Simulation summary

Task: estimate the AM05 result for Ga2BiSb (P-4m2) (P-4m2 order with 33% unlike pairs) (remark: doubtful: it includes the strain energy of another functional's geometry).
Answer: energy relative to the P-4m2 order with 17% unlike pairs 0.689 meV/atom

Q: What does SevenNet-l3i5 (machine-learned potential) give for BaIrPbO6 (P312)?
A: The elastic constant C44 is 30.74 GPa, the Poisson's ratio (Hill average) is 0.318, the longitudinal speed of sound in a polycrystal is 3.941 km/s, the transverse speed of sound in a polycrystal is 2.037 km/s and the elastic Debye temperature is 263.8 K.

Task: estimate the HSE06 result for TlNiInF6 (P312).
Answer: net moment 0.22 μB per atom

Task: estimate the OFR2 result for CrCo2Ge (P4/mmm) (under biaxial strain of +1.6% in the (110) plane).
Answer: net moment 1.00 μB per atom